DFT results

r2SCAN gives La2MgSiO6 (R-3, rhombohedral) a vibrational free energy at 50 K of 70 meV atom⁻¹, a vibrational free energy at 100 K of 69 meV atom⁻¹, a vibrational free energy at 200 K of 61 meV atom⁻¹, a vibrational free energy at 298 K of 45 meV atom⁻¹, a vibrational free energy at 600 K of -37 meV atom⁻¹ and a vibrational free energy at 1000 K of -200 meV atom⁻¹.

r2SCAN+U predicts that Ba4FeTi2O10 (Cmce) has a vibrational free energy at 50 K of 57 meV atom⁻¹, a vibrational free energy at 100 K of 55 meV atom⁻¹, a vibrational free energy at 200 K of 43 meV atom⁻¹, a vibrational free energy at 298 K of 22 meV atom⁻¹, a vibrational free energy at 600 K of -78 meV atom⁻¹ and a vibrational free energy at 1000 K of -266 meV atom⁻¹.

r2SCAN gives Ta4Fe4Si7 (I4/mmm) a vibrational free energy at 50 K of 48 meV atom⁻¹, a vibrational free energy at 100 K of 46 meV atom⁻¹, a vibrational free energy at 200 K of 35 meV atom⁻¹, a vibrational free energy at 298 K of 14 meV atom⁻¹, a vibrational free energy at 600 K of -88 meV atom⁻¹ and a vibrational free energy at 1000 K of -282 meV atom⁻¹.

r2SCAN+rVV10 gives BiSeBr (Pnma) a vibrational free energy at 50 K of 17 meV atom⁻¹, a vibrational free energy at 100 K of 9 meV atom⁻¹, a vibrational free energy at 200 K of -22 meV atom⁻¹, a vibrational free energy at 298 K of -65 meV atom⁻¹, a vibrational free energy at 600 K of -241 meV atom⁻¹ and a vibrational free energy at 1000 K of -534 meV atom⁻¹.